Computed values

| Compound | Symmetry | Functional | Remark | Result |
|---|---|---|---|---|
| BaPb2O2S | P21/m | r2SCAN+rVV10 | - | electron density of states mass 1.8 m_e; effective density of conduction states at 300 K 5.8e+19 per cm³; distance to the next conduction band 0.16 eV; hole mass 1.1 m_e; hole density of states mass 1.9 m_e; effective density of valence states at 300 K 6.7e+19 per cm³ |
| Tl3Dy2SbTe6 | C2/m | r2SCAN+rVV10 | 4f levels left out | energy above hull 6 meV/atom; density 7.46 g/cm³; formation energy with spin-orbit coupling -0.863 eV/atom |